DFT results

According to r²SCAN, Sr2Pt2Ga in Immm has a N(E<sub>F</sub>) with SOC of 0.36 per eV per atom.
At the r²SCAN shifted to the HSE06 gap level, KUO<sub>2</sub>S in #99 shows a refractive index for 589 nm light polarised normal to the c axis of 2.10 and a n (E ∥ c, λ = 589 nm) of 2.45.
According to r²SCAN, SrGaAl in #129 has a g(E<sub>F</sub>) of 0.19 per eV per atom.
According to r²SCAN+U shifted to the HSE06 gap, Bi<sub>3</sub>MoO<sub>7</sub> in #5 has a refractive index at 589 nm for light polarized almost perpendicular to the bc plane of 2.79, a refractive index at 589 nm for light polarized along b of 2.84 and a refractive index at 589 nm at 4° to the c axis of 3.18.